Simulation summary

formula	space group	system	theory	remark	enthalpy of formation [eV per atom]
B7N4P3	Cm, No. 8	ultrathin sheet, number of layers: 1	r²SCAN	doubtful: it includes the strain energy of another functional's geometry	-0.42